DFT results

DFT (r2SCAN) gives a Zn atom (bonded to 4 O; to 5 O without the defect; 2.23 Å from the defect) at an O vacancy (charge 0; the missing O was bonded to 2 In, 1 Ga and 1 Zn; nearest metals Ga at 1.5 Å, Zn at 2.2 Å, In at 2.3 Å, In at 2.8 Å and Ga at 3.3 Å) in amorphous InGaZnO4 (cooled at 270 K/ps) (remark: such values missed their lab check; a learned potential made the glass) a nuclear quadrupole coupling constant C_Q of ⁶⁷Zn of 28.0 MHz and a η_Q of 0.60. HSE06 on r2SCAN geometries gives a Zn atom (bonded to 4 O; 3.43 Å from the defect) at an O vacancy holding one H (charge -1; as H on metal; the missing O was bonded to 4 Zn; nearest metals Zn at 1.3 Å, Zn at 1.7 Å, Zn at 1.7 Å, Zn at 2.8 Å and In at 3.3 Å) in amorphous In-Zn oxide (In:Zn = 1:3) (remark: such values missed their lab check; a learned potential made the glass; it may ionize in a larger cell; metals trap two of the electrons, and in HSE06 such forms are almost never as stable as charge +1; includes a lasting rearrangement of the glass) a nuclear quadrupole coupling constant C_Q of ⁶⁷Zn of 26.9 MHz. DFT (r2SCAN) predicts that a Zn atom (bonded to 4 O; 3.50 Å from the defect) at interstitial H (charge -1; as H on metal; nearest metals In at 1.8 Å, Ga at 2.4 Å, Zn at 2.6 Å, Zn at 2.7 Å and Ga at 3.3 Å) in a-In–Ga–Zn–O with cation ratio In:Ga:Zn = 1:1:4 (remark: such values missed their lab check; a learned potential made the glass; usually not the lowest form at this charge) has a nuclear quadrupole coupling constant C_Q of ⁶⁷Zn of -17.6 MHz and a η_Q of 0.51.